A C atom (in C2H5; bonded to 3 H and C) of reacted GaEt3 (split into C4H10Ga (on O) and C2H5 (on Ga)) on bare (010)-oriented β-Ga2O3 surface (coverage 0.73 × 10¹⁴ cm⁻²) was studied in PBEsol ΔSCF on r²SCAN+rVV10 geometries (remark: its lab check passed, but had no case like this; the surface is metastable, as it has a lower form; other products may be lower), where its C 1s binding energy (referenced to the vacuum level of the adsorbate-free surface, calibrated to one measured line) equals 290.48 eV.